Relaxed structures from a DFT study of an O vacancy holding one H in amorphous In-Sn-Zn oxide (In:Sn:Zn = 4:1:1)

They can include metastable forms and reference structures, such as a clean host or a free molecule. Learned potentials proposed many of the starting structures, and made any amorphous part.

A periodic cell (HIn40O89Sn10Zn10, charge +1), relaxed in r2SCAN:
150
Lattice="12.5152 0 0 0 12.5152 0 0 0 12.5152" pbc="T T T"
In 3.266 3.369 0.056
O 6.792 7.396 0.216
Sn 6.813 9.465 0.191
Zn 4.773 6.524 0.382
Sn 9.51 11.272 0.555
O 7.6 2.062 0.694
O 5.105 2.722 0.801
O 1.517 7.456 0.849
O 4.898 9.564 0.802
In 6.132 0.594 0.904
In 12.193 2.865 0.853
Zn 9.563 4.878 0.968
In 10.628 8.504 0.954
In 3.257 10.9 0.953
O 10.594 0.349 1.102
O 3.443 5.271 1.132
O 7.447 11.323 1.126
O 10.186 3.113 1.159
O 1.731 3.289 1.525
O 7.599 4.963 1.496
In 1.203 5.424 1.507
O 1.257 11.3 1.62
O 9.496 6.84 1.741
O 4.353 12.477 1.718
In 6.521 3.346 2.221
Sn 7.414 6.821 2.226
O 7.128 8.87 2.325
O 5.305 6.845 2.4
O 9.823 10.134 2.362
O 11.826 5.026 2.573
O 11.888 8.224 2.656
O 2.984 9.667 2.773
O 12.306 2.049 2.882
In 1.472 8.217 2.912
In 4.983 8.96 2.933
In 10.851 0.552 3.149
O 6.335 1.41 3.148
In 4.079 5.295 3.242
In 7.812 10.679 3.261
In 1.85 2.399 3.447
O 2.004 6.248 3.396
O 8.887 12.47 3.544
In 10.712 6.557 3.55
O 3.716 3.217 3.73
In 1.578 11.283 3.656
In 4.635 0.271 3.76
O 5.656 10.908 3.873
O 6.053 4.378 3.972
O 2.548 0.522 4.066
O 8.112 6.538 4.136
In 11.5 3.573 4.177
In 11.178 9.766 4.169
O 12.03 11.702 4.187
In 7.907 1.503 4.431
O 0.88 9.497 4.58
O 0.994 3.715 4.929
O 4.781 8.31 4.912
O 10.43 8.061 4.982
O 10.862 1.596 5.092
O 8.833 3.259 5.072
O 10.952 5.267 5.203
O 7.822 9.844 5.169
Zn 1.736 5.582 5.289
O 3.815 5.398 5.428
In 7.506 4.92 5.455
O 4.796 1.119 5.712
In 4.535 3.354 5.68
In 8.497 7.973 5.683
In 5.302 10.096 5.923
O 3.282 11.067 5.91
O 2.234 7.469 6.143
O 8.197 0.73 6.345
O 10.453 10.614 6.291
In 11.886 12.274 6.331
O 0.943 1.075 6.429
In 1.959 9.562 6.438
Sn 4.369 7.047 6.507
O 6.412 3.45 6.617
O 6.364 6.455 6.64
In 2.928 0.532 6.67
Sn 9.751 2.121 6.721
O 8.948 6.17 6.915
In 8.422 11.047 6.864
Zn 6.206 0.635 6.957
In 0.844 3.098 6.982
H 11.245 3.301 7.042
O 2.997 2.765 7.084
O 6.361 11.28 7.149
O 0.736 5.289 7.21
In 11.074 5.85 7.214
O 4.771 8.756 7.516
O 0.506 10.804 7.45
O 12.018 7.679 7.687
O 8.109 8.761 7.732
Zn 11.404 9.502 7.663
O 10.716 0.693 7.811
Sn 1.464 7.048 8.048
O 8.738 2.935 8.18
O 3.393 6.316 8.216
Sn 7.549 6.83 8.293
O 2.061 8.925 8.486
Sn 6.708 3.249 8.616
O 6.021 1.302 8.724
O 2.826 0.47 8.846
O 4.887 3.912 9.02
O 8.464 11.573 8.979
O 0.902 2.932 9.148
In 3.131 2.765 9.225
O 7.607 5.01 9.246
O 11.07 5.111 9.337
O 10.578 10.04 9.415
In 1.64 10.869 9.365
O 5.978 7.099 9.597
In 4.865 8.938 9.606
O 3.807 10.691 9.697
In 10.41 12.298 9.688
In 8.531 9.506 9.826
In 9.515 3.683 9.997
In 4.322 5.674 9.991
O 1.051 6.657 10.015
O 8.742 7.38 9.972
In 7.32 0.412 10.145
O 12.499 12.118 10.192
Zn 0.034 1.62 10.284
In 0.537 4.654 10.33
Sn 3.955 0.008 10.529
O 7.517 2.599 10.482
O 10.573 1.976 10.607
Zn 10.447 6.51 10.649
O 2.692 4.411 10.74
O 6.588 9.688 10.696
Zn 11.656 9.411 10.839
O 3.751 1.93 11.031
O 1.084 9.614 11.054
In 7.404 6.115 11.192
O 3.734 7.533 11.174
O 5.758 12.423 11.421
O 9.025 12.425 11.431
Sn 1.755 7.823 11.459
O 9.255 5.132 11.552
O 5.614 5.084 11.652
O 11.449 7.698 11.725
O 2.534 11.818 11.752
Zn 6.353 3.223 11.872
O 0.571 1.51 12.133
O 8.848 9.473 12.228
O 0.07 4.703 12.316
In 0.388 11.97 12.387
Zn 9.446 1.739 12.504
O 11.313 10.487 12.482

A periodic cell (HIn40O89Sn10Zn10, charge +1), relaxed in HSE06:
150
Lattice="12.5152 0 0 0 12.5152 0 0 0 12.5152" pbc="T T T"
In 3.279 3.375 0.053
O 6.823 7.391 0.232
Sn 6.828 9.452 0.211
Zn 4.804 6.499 0.403
Sn 9.504 11.275 0.552
O 7.59 2.065 0.699
O 5.112 2.727 0.778
O 1.539 7.441 0.815
O 4.923 9.565 0.821
In 6.144 0.592 0.885
In 12.212 2.872 0.866
Zn 9.51 4.873 0.943
In 10.589 8.502 0.968
In 3.289 10.898 0.984
O 10.506 0.362 1.148
O 10.213 3.141 1.106
O 7.449 11.319 1.126
O 3.464 5.256 1.153
O 1.753 3.27 1.519
O 7.581 4.958 1.533
In 1.241 5.417 1.502
O 1.271 11.261 1.606
O 4.396 12.466 1.726
O 9.498 6.823 1.786
In 6.49 3.339 2.224
Sn 7.416 6.817 2.251
O 7.134 8.865 2.334
O 5.312 6.853 2.412
O 9.828 10.131 2.358
O 11.896 5.02 2.597
O 11.903 8.231 2.629
O 3 9.653 2.772
O 12.31 2.051 2.888
In 1.48 8.227 2.87
In 4.997 8.958 2.954
In 10.837 0.565 3.166
O 6.332 1.421 3.165
In 4.087 5.307 3.262
In 7.818 10.677 3.261
In 1.861 2.392 3.44
O 2.02 6.271 3.383
In 10.782 6.552 3.535
In 1.549 11.292 3.631
O 8.882 12.463 3.574
In 4.648 0.257 3.766
O 3.696 3.238 3.755
O 5.659 10.898 3.897
O 2.555 0.504 4.014
O 6.032 4.379 3.959
In 11.549 3.578 4.195
O 8.043 6.553 4.166
In 11.174 9.77 4.15
O 12.014 11.708 4.19
In 7.909 1.504 4.428
O 0.881 9.509 4.547
O 1.02 3.698 4.947
O 10.443 8.057 4.936
O 4.774 8.322 4.936
O 10.845 1.637 5.079
O 8.779 3.256 5.101
O 10.96 5.265 5.194
O 7.895 9.847 5.15
Zn 1.752 5.584 5.282
O 3.821 5.411 5.438
In 7.463 4.925 5.451
O 4.765 1.111 5.715
In 4.505 3.352 5.694
In 8.53 7.975 5.67
In 5.256 10.101 5.947
O 3.262 11.063 5.95
O 2.231 7.472 6.149
O 8.197 0.737 6.337
O 10.46 10.615 6.296
In 11.886 12.27 6.341
O 0.945 1.07 6.436
In 1.928 9.555 6.414
Sn 4.365 7.055 6.522
O 6.367 3.476 6.626
In 2.921 0.525 6.693
Sn 9.735 2.126 6.712
O 6.341 6.441 6.66
In 8.427 11.058 6.84
Zn 6.203 0.634 6.948
O 8.952 6.192 6.91
In 0.851 3.092 7
H 11.255 3.298 7.037
O 2.993 2.76 7.112
O 6.374 11.278 7.104
O 0.733 5.285 7.216
In 11.072 5.841 7.21
O 0.502 10.801 7.439
O 4.77 8.752 7.537
O 12.016 7.665 7.675
O 8.1 8.758 7.717
Zn 11.397 9.497 7.675
O 10.699 0.692 7.79
Sn 1.458 7.043 8.04
O 8.744 2.974 8.158
O 3.387 6.319 8.216
Sn 7.544 6.838 8.273
O 2.033 8.922 8.455
Sn 6.714 3.264 8.608
O 6.069 1.32 8.706
O 2.854 0.456 8.849
O 8.46 11.577 8.965
O 4.897 3.887 9.07
In 3.133 2.763 9.245
O 0.91 2.938 9.169
O 7.591 5.026 9.224
O 11.073 5.109 9.342
In 1.633 10.842 9.344
O 10.564 10.039 9.426
O 5.979 7.105 9.587
In 4.878 8.942 9.62
O 3.788 10.674 9.724
In 10.41 12.293 9.676
In 8.515 9.516 9.797
In 9.519 3.682 9.984
In 4.332 5.675 9.979
O 1.057 6.665 10.014
O 8.724 7.397 9.952
In 7.333 0.43 10.135
O 12.511 12.103 10.17
Zn 0.02 1.615 10.296
In 0.554 4.667 10.331
O 7.533 2.611 10.468
Sn 3.934 12.508 10.544
O 10.557 1.963 10.563
Zn 10.42 6.513 10.638
O 2.711 4.422 10.744
O 6.599 9.674 10.717
Zn 11.634 9.41 10.868
O 3.668 1.9 11.048
O 1.075 9.594 11.031
O 3.742 7.544 11.148
In 7.392 6.15 11.159
Sn 1.785 7.829 11.439
O 9.026 12.412 11.417
O 5.753 12.463 11.391
O 9.216 5.134 11.526
O 5.629 5.105 11.645
O 11.385 7.704 11.745
O 2.557 11.791 11.788
Zn 6.389 3.248 11.875
O 0.501 1.464 12.157
O 0.128 4.683 12.316
O 8.85 9.476 12.253
In 0.424 11.933 12.365
Zn 9.446 1.735 12.513
O 11.311 10.519 12.488

A periodic cell (HIn40O89Sn10Zn10, net moment 1 μB), relaxed in r2SCAN:
150
Lattice="12.5152 0 0 0 12.5152 0 0 0 12.5152" pbc="T T T"
In 3.346 3.27 0.102
O 6.788 7.401 0.188
Sn 6.739 9.481 0.195
Zn 4.768 6.453 0.342
Sn 9.443 11.259 0.595
O 7.718 1.96 0.691
O 4.812 9.531 0.794
In 6.037 0.675 0.934
O 5.209 2.705 0.854
In 12.251 2.916 0.929
O 1.582 7.508 0.854
O 10.25 3.181 1.007
Zn 9.68 4.983 1.019
In 10.589 8.508 0.999
In 3.198 10.877 1.011
O 3.45 5.172 1.103
O 10.444 0.347 1.228
O 7.38 11.331 1.157
O 7.639 4.927 1.415
In 1.288 5.451 1.463
O 1.74 3.217 1.63
O 1.175 11.251 1.642
O 4.216 0.007 1.689
O 9.454 6.875 1.792
Sn 7.366 6.789 2.159
O 5.26 6.761 2.328
O 7.012 8.851 2.277
O 9.725 10.071 2.313
In 7.361 3.122 2.442
O 11.885 5.193 2.47
O 11.841 8.326 2.713
O 2.921 9.681 2.826
In 1.398 8.261 2.92
In 4.883 8.867 2.912
O 6.347 1.199 3.11
In 10.48 0.827 3.213
O 12.109 2.189 3.173
In 4.228 5.097 3.194
O 2.09 6.309 3.328
In 7.69 10.565 3.269
In 1.781 2.433 3.588
In 10.666 6.646 3.649
In 4.544 0.28 3.72
O 8.98 2.3 3.721
In 1.379 11.372 3.663
O 3.733 3.104 3.813
O 5.544 10.892 3.843
O 6.254 4.134 3.932
O 8.975 12.021 4.015
O 2.477 0.519 4.146
O 7.648 6.742 4.126
In 11.476 3.959 4.176
In 10.981 9.939 4.171
O 11.842 11.919 4.25
O 9.605 4.845 4.341
In 7.664 1 4.628
O 0.765 9.613 4.635
O 10.122 8.233 4.864
O 4.686 8.303 4.896
O 0.994 3.794 5.003
Zn 1.386 5.821 5.091
In 7.681 4.955 5.296
O 11.919 5.891 5.292
O 7.559 9.846 5.265
O 4.082 5.343 5.363
O 4.901 1.068 5.712
In 4.724 3.32 5.688
In 8.267 7.967 5.689
In 5.298 10.086 5.892
O 3.285 11.05 5.98
O 2.209 7.371 6.146
O 0.897 1.091 6.407
In 1.982 9.496 6.41
O 10.438 10.578 6.397
In 11.972 12.125 6.442
Sn 4.451 6.98 6.453
In 2.916 0.518 6.642
O 8.123 0.633 6.579
O 6.705 3.432 6.556
O 6.522 6.507 6.628
H 11.309 3.261 6.742
Sn 9.778 1.94 6.828
O 9.098 6.191 6.912
In 0.95 3.13 7.022
In 8.364 10.921 6.974
O 3.083 2.693 7.056
Zn 6.058 0.486 7.152
In 11.188 5.903 7.288
O 6.283 11.168 7.313
O 4.828 8.692 7.463
O 0.56 10.716 7.511
O 0.765 5.167 7.746
Zn 11.381 9.444 7.724
O 12.123 7.701 7.801
O 8.171 8.774 7.788
O 10.84 0.623 7.88
Sn 1.568 7.021 8.109
O 3.497 6.298 8.19
O 8.859 2.86 8.265
Sn 7.68 6.8 8.309
O 2.195 8.899 8.475
Sn 6.827 3.245 8.611
O 2.924 0.403 8.827
O 6.063 1.337 8.811
O 4.971 3.895 8.862
O 8.478 11.569 9.048
In 3.236 2.704 9.22
O 0.987 2.797 9.172
O 7.717 4.988 9.246
O 11.079 5.081 9.399
In 1.694 10.818 9.383
In 4.918 8.89 9.536
O 10.594 10.012 9.476
O 6.064 7.061 9.568
O 3.826 10.612 9.788
In 10.445 12.233 9.763
In 4.415 5.613 9.947
In 8.54 9.501 9.918
O 8.808 7.376 9.993
In 9.573 3.668 10.096
O 1.14 6.687 10.087
In 7.359 0.451 10.236
In 0.653 4.644 10.204
O 0.035 12.087 10.197
Zn 0.082 1.592 10.352
O 7.562 2.642 10.543
O 10.605 1.901 10.593
Sn 3.972 12.453 10.575
O 2.811 4.348 10.679
Zn 10.506 6.484 10.688
O 6.56 9.666 10.695
Zn 11.673 9.356 10.891
O 3.715 1.851 11.055
O 1.094 9.59 11.06
In 7.452 6.122 11.197
O 3.833 7.488 11.165
Sn 1.887 7.851 11.479
O 5.776 12.396 11.462
O 9.049 12.401 11.458
O 5.668 5.076 11.62
O 9.291 5.158 11.594
O 11.419 7.685 11.806
O 2.515 11.779 11.779
Zn 6.513 3.31 12.075
O 0.485 1.448 12.236
O 0.268 4.634 12.244
O 8.786 9.486 12.22
In 0.378 11.915 12.383
Zn 9.554 1.709 12.466
O 11.261 10.517 12.476

A periodic cell (HIn40O89Sn10Zn10, net moment 1 μB), relaxed in HSE06:
150
Lattice="12.5152 0 0 0 12.5152 0 0 0 12.5152" pbc="T T T"
In 3.339 3.28 0.102
O 6.817 7.399 0.2
Sn 6.751 9.471 0.207
Zn 4.775 6.434 0.355
Sn 9.438 11.254 0.593
O 7.699 1.964 0.697
O 5.194 2.687 0.812
O 1.575 7.485 0.831
O 4.837 9.531 0.808
In 6.033 0.677 0.932
In 12.26 2.918 0.933
O 10.272 3.194 0.949
Zn 9.649 4.975 0.991
In 10.578 8.502 1.016
In 3.222 10.865 1.036
O 3.456 5.16 1.132
O 10.397 0.344 1.24
O 7.383 11.317 1.155
O 7.639 4.925 1.441
In 1.295 5.444 1.479
O 1.741 3.204 1.633
O 1.191 11.231 1.641
O 4.25 12.493 1.711
O 9.458 6.866 1.807
Sn 7.376 6.785 2.167
O 5.275 6.758 2.335
O 7.019 8.842 2.285
O 9.731 10.063 2.306
In 7.355 3.117 2.444
O 11.903 5.183 2.499
O 11.848 8.321 2.709
O 2.938 9.645 2.806
In 1.398 8.268 2.89
In 4.897 8.857 2.923
O 6.333 1.204 3.128
In 10.484 0.825 3.207
O 12.1 2.192 3.178
In 4.245 5.106 3.212
O 2.075 6.327 3.326
In 7.697 10.549 3.272
In 1.783 2.444 3.592
In 1.35 11.397 3.649
In 4.549 0.255 3.739
O 8.984 2.294 3.685
In 10.67 6.628 3.653
O 3.711 3.146 3.842
O 6.258 4.137 3.917
O 5.556 10.883 3.861
O 8.975 12.015 3.982
O 2.473 0.521 4.105
O 7.662 6.743 4.128
In 11.472 3.952 4.191
In 10.991 9.928 4.163
O 11.829 11.915 4.257
O 9.607 4.835 4.381
In 7.694 0.992 4.592
O 0.78 9.634 4.613
O 10.131 8.229 4.84
O 4.698 8.311 4.909
O 0.98 3.777 5.015
Zn 1.364 5.831 5.083
In 7.66 4.963 5.286
O 11.907 5.883 5.304
O 7.587 9.835 5.261
O 4.122 5.364 5.37
O 4.858 1.073 5.72
In 4.698 3.327 5.705
In 8.292 7.965 5.689
In 5.297 10.084 5.901
O 3.284 11.051 5.997
O 2.212 7.377 6.147
O 0.908 1.076 6.43
In 1.977 9.498 6.393
O 10.439 10.578 6.397
In 11.974 12.119 6.447
O 8.138 0.647 6.541
Sn 4.462 6.995 6.461
O 6.67 3.471 6.56
O 6.534 6.528 6.627
In 2.918 0.514 6.668
H 11.303 3.219 6.718
Sn 9.777 1.93 6.844
O 9.113 6.234 6.932
In 0.958 3.126 7.032
In 8.367 10.919 6.97
Zn 6.072 0.507 7.128
O 3.078 2.701 7.081
In 11.192 5.917 7.296
O 6.3 11.188 7.269
O 4.837 8.697 7.477
O 0.561 10.713 7.504
O 0.762 5.17 7.736
Zn 11.38 9.447 7.739
O 12.133 7.7 7.8
O 8.165 8.788 7.793
O 10.827 0.602 7.874
Sn 1.573 7.018 8.097
O 8.864 2.911 8.231
O 3.502 6.304 8.183
Sn 7.676 6.818 8.302
O 2.185 8.894 8.447
Sn 6.831 3.265 8.604
O 2.959 0.41 8.832
O 6.122 1.357 8.783
O 4.974 3.877 8.908
O 8.475 11.574 9.045
In 3.231 2.707 9.238
O 0.984 2.811 9.187
O 7.7 5.008 9.227
O 11.085 5.082 9.408
In 1.686 10.781 9.375
In 4.923 8.901 9.544
O 10.584 10.013 9.49
O 6.058 7.071 9.559
O 3.808 10.608 9.8
In 10.445 12.224 9.767
In 4.417 5.616 9.939
In 8.529 9.513 9.915
O 8.787 7.392 9.986
In 9.575 3.67 10.083
O 1.153 6.682 10.075
In 7.364 0.465 10.229
In 0.66 4.65 10.213
O 0.045 12.069 10.195
Zn 0.07 1.584 10.356
O 7.578 2.654 10.529
O 10.588 1.894 10.555
Sn 3.944 12.447 10.592
O 2.823 4.358 10.683
Zn 10.478 6.489 10.683
O 6.56 9.659 10.712
Zn 11.662 9.363 10.92
O 1.095 9.557 11.041
O 3.626 1.831 11.07
In 7.437 6.145 11.174
O 3.828 7.488 11.16
O 5.761 12.444 11.436
Sn 1.893 7.833 11.47
O 9.045 12.393 11.452
O 5.674 5.094 11.614
O 9.256 5.158 11.568
O 11.375 7.691 11.819
O 2.527 11.748 11.811
Zn 6.515 3.315 12.063
O 0.431 1.422 12.249
O 8.785 9.495 12.22
O 0.31 4.622 12.253
In 0.399 11.9 12.382
Zn 9.545 1.7 12.468
O 11.264 10.536 12.489

A periodic cell (HIn40O89Sn10Zn10, charge -1), relaxed in r2SCAN:
150
Lattice="12.5152 0 0 0 12.5152 0 0 0 12.5152" pbc="T T T"
Zn 9.533 1.839 0.118
In 3.371 3.335 0.106
O 6.821 7.444 0.197
Sn 6.811 9.51 0.166
Zn 4.735 6.56 0.394
Sn 9.527 11.291 0.495
O 7.734 2.075 0.832
In 12.225 2.849 0.795
O 1.536 7.455 0.83
O 4.899 9.589 0.781
In 6.169 0.707 0.912
In 10.609 8.493 0.938
In 3.304 10.972 0.929
O 5.201 2.796 1.032
Zn 9.521 4.861 0.995
O 10.587 0.361 1.093
O 3.443 5.266 1.138
O 7.482 11.355 1.087
O 10.275 3.188 1.403
O 7.491 4.961 1.401
O 1.767 3.273 1.508
In 1.238 5.409 1.505
O 1.303 11.349 1.6
O 4.399 0.017 1.708
O 9.478 6.823 1.738
Sn 7.387 6.828 2.182
O 7.116 8.889 2.296
O 9.833 10.083 2.271
O 5.283 6.866 2.365
In 6.819 3.309 2.543
O 11.915 5.109 2.614
O 11.895 8.232 2.63
O 2.974 9.67 2.738
O 12.368 2.01 2.841
In 1.477 8.205 2.905
In 4.966 8.964 2.916
In 10.91 0.545 3.118
O 6.495 1.289 3.245
In 4.086 5.247 3.243
In 7.766 10.684 3.233
O 2.049 6.256 3.398
In 1.843 2.392 3.465
In 10.713 6.559 3.545
O 9.021 12.27 3.61
In 1.618 11.277 3.653
In 4.699 0.349 3.765
O 3.696 3.176 3.805
O 5.612 10.9 3.851
O 2.597 0.506 4.041
O 8.438 3.446 4.029
In 11.403 3.551 4.056
O 5.909 4.462 4.076
O 8.054 6.552 4.093
In 11.158 9.787 4.105
O 12.054 11.705 4.199
In 8.241 1.44 4.453
O 0.867 9.495 4.555
O 10.552 1.711 4.931
O 0.919 3.719 4.878
O 10.404 8.089 4.94
O 4.764 8.297 4.894
O 7.774 9.819 5.142
O 10.81 5.203 5.163
Zn 1.716 5.541 5.274
In 7.555 4.854 5.404
O 3.748 5.373 5.48
In 8.465 7.951 5.636
In 4.57 3.371 5.746
O 4.776 1.135 5.766
In 5.255 10.097 5.899
O 3.24 11.057 5.912
O 2.229 7.505 6.141
O 0.919 1.042 6.313
O 10.423 10.62 6.296
In 11.848 12.266 6.337
O 8.148 0.679 6.382
In 1.912 9.571 6.441
Sn 4.349 7.033 6.489
O 6.334 6.388 6.612
In 2.905 0.544 6.65
O 6.525 3.362 6.701
In 8.356 11.02 6.83
O 8.938 6.136 6.853
Zn 6.203 0.65 7.006
Sn 9.596 2.2 7.008
In 0.786 3.072 6.952
O 2.935 2.756 7.101
H 11.512 3.37 7.142
O 6.302 11.27 7.139
O 0.768 5.325 7.174
In 11.086 5.738 7.181
O 4.783 8.729 7.495
O 0.468 10.8 7.466
Zn 11.384 9.446 7.596
O 11.981 7.633 7.655
O 8.074 8.708 7.689
O 10.772 0.727 7.86
Sn 1.443 7.058 8.035
O 3.377 6.368 8.237
Sn 7.542 6.759 8.229
O 2.037 8.94 8.505
O 2.802 0.448 8.843
O 5.845 1.213 8.84
O 8.532 2.158 8.782
Sn 6.601 3.174 8.762
O 4.793 3.937 8.929
O 8.432 11.498 8.962
O 0.879 2.904 9.201
O 7.703 4.896 9.15
In 3.06 2.742 9.263
O 11.01 5.088 9.33
O 10.568 9.923 9.375
In 1.706 10.919 9.371
O 5.987 7.018 9.548
In 4.846 8.894 9.573
O 3.887 10.71 9.616
In 10.422 12.088 9.583
In 8.475 9.462 9.775
O 8.722 7.338 9.914
In 4.255 5.657 9.994
O 1.03 6.641 10.012
In 9.403 3.687 10.089
In 7.446 0.564 10.15
O 12.475 12.118 10.169
Zn 12.448 1.624 10.326
Sn 4.114 0.029 10.446
In 0.491 4.628 10.351
Zn 10.422 6.498 10.626
O 7.25 2.753 10.716
O 6.549 9.606 10.67
O 2.673 4.392 10.786
Zn 11.664 9.389 10.822
O 3.795 1.923 11.049
O 10.695 2.36 11.002
O 1.086 9.634 11.049
O 3.721 7.559 11.142
In 7.358 6.165 11.155
O 9.17 12.475 11.335
Sn 1.742 7.828 11.44
O 5.877 12.428 11.437
O 9.191 5.189 11.597
O 5.55 5.186 11.653
O 11.424 7.685 11.712
O 2.624 11.806 11.658
O 0.629 1.464 12.131
O 8.84 9.51 12.145
Zn 6.466 3.489 12.252
O 0.06 4.729 12.339
In 0.453 11.932 12.335
O 11.332 10.497 12.441

A periodic cell (HIn40O89Sn10Zn10, charge -1), relaxed in HSE06:
150
Lattice="12.5152 0 0 0 12.5152 0 0 0 12.5152" pbc="T T T"
Zn 9.53 1.846 0.11
In 3.383 3.35 0.103
O 6.847 7.44 0.221
Sn 6.829 9.498 0.185
Zn 4.77 6.538 0.423
Sn 9.521 11.291 0.486
O 7.718 2.086 0.83
In 12.241 2.866 0.822
O 1.557 7.446 0.793
O 4.925 9.59 0.796
In 6.18 0.708 0.903
O 5.196 2.794 1.014
Zn 9.472 4.856 0.989
In 10.568 8.488 0.951
In 3.331 10.965 0.952
O 10.515 0.368 1.115
O 7.486 11.345 1.084
O 3.457 5.264 1.159
O 10.288 3.205 1.353
O 7.471 4.97 1.44
O 1.789 3.266 1.497
In 1.266 5.409 1.494
O 1.312 11.308 1.579
O 4.442 12.506 1.717
O 9.481 6.809 1.793
Sn 7.388 6.83 2.217
O 7.125 8.89 2.307
O 9.846 10.083 2.271
O 5.286 6.882 2.384
In 6.77 3.312 2.554
O 11.97 5.081 2.624
O 11.916 8.232 2.6
O 2.994 9.663 2.737
O 12.388 2.006 2.839
In 1.49 8.221 2.863
In 4.983 8.967 2.94
In 10.901 0.56 3.115
In 7.78 10.682 3.235
O 6.482 1.298 3.253
In 4.071 5.272 3.264
In 1.862 2.381 3.447
O 2.051 6.282 3.389
In 10.796 6.553 3.529
In 1.585 11.291 3.62
O 9.008 12.281 3.606
In 4.714 0.319 3.771
O 3.676 3.204 3.819
O 5.627 10.884 3.879
O 2.607 0.484 3.984
O 8.363 3.464 4.043
In 11.468 3.55 4.098
O 5.871 4.476 4.069
O 7.976 6.578 4.135
In 11.162 9.79 4.08
O 12.034 11.71 4.195
In 8.251 1.461 4.428
O 0.876 9.513 4.522
O 10.535 1.754 4.86
O 0.96 3.696 4.889
O 10.427 8.086 4.892
O 4.768 8.308 4.921
O 7.859 9.825 5.128
O 10.876 5.226 5.158
Zn 1.722 5.544 5.281
In 7.494 4.869 5.404
O 3.746 5.387 5.497
In 8.515 7.957 5.635
In 4.541 3.37 5.745
O 4.744 1.128 5.759
In 5.23 10.095 5.929
O 3.241 11.054 5.961
O 2.234 7.52 6.15
O 0.934 1.021 6.323
O 10.435 10.621 6.302
O 8.147 0.698 6.35
In 1.894 9.571 6.418
In 11.857 12.256 6.35
Sn 4.346 7.04 6.509
O 6.303 6.358 6.648
In 2.91 0.531 6.684
O 6.476 3.372 6.703
O 8.941 6.138 6.841
In 8.374 11.055 6.794
Zn 6.202 0.661 6.984
Sn 9.564 2.21 7.018
In 0.809 3.058 6.963
O 2.939 2.741 7.132
H 11.569 3.381 7.126
O 6.327 11.278 7.089
O 0.784 5.334 7.181
In 11.096 5.723 7.186
O 4.792 8.726 7.521
O 0.468 10.793 7.455
O 11.981 7.621 7.647
Zn 11.382 9.441 7.614
O 8.068 8.681 7.676
O 10.749 0.714 7.84
Sn 1.442 7.064 8.03
O 3.373 6.382 8.245
Sn 7.543 6.746 8.215
O 2.013 8.945 8.479
O 5.852 1.223 8.818
O 8.5 2.143 8.78
Sn 6.59 3.172 8.757
O 2.806 0.413 8.857
O 8.429 11.49 8.934
O 4.791 3.929 8.966
O 7.701 4.887 9.124
O 0.894 2.913 9.234
In 3.062 2.748 9.284
O 11.012 5.085 9.334
O 10.556 9.921 9.388
In 1.699 10.902 9.351
O 5.999 7.016 9.546
In 4.869 8.899 9.589
In 10.414 12.083 9.575
In 8.465 9.461 9.738
O 3.873 10.689 9.666
O 8.708 7.342 9.9
In 4.268 5.665 9.99
O 1.037 6.655 10.014
In 7.441 0.57 10.126
In 9.377 3.689 10.07
O 12.475 12.111 10.152
Zn 12.42 1.631 10.341
In 0.509 4.645 10.35
Sn 4.086 0.014 10.473
Zn 10.397 6.491 10.624
O 7.236 2.757 10.702
O 6.572 9.591 10.689
O 2.696 4.409 10.796
O 10.638 2.333 10.946
Zn 11.644 9.384 10.853
O 1.08 9.619 11.027
O 3.743 1.903 11.057
In 7.349 6.198 11.145
O 3.734 7.577 11.115
O 9.151 12.437 11.309
Sn 1.777 7.84 11.417
O 5.866 12.46 11.416
O 9.148 5.183 11.583
O 5.564 5.203 11.651
O 11.36 7.688 11.733
O 2.633 11.796 11.7
O 0.551 1.437 12.156
O 8.846 9.503 12.175
Zn 6.483 3.495 12.252
O 0.102 4.713 12.334
In 0.472 11.912 12.317
O 11.332 10.526 12.443
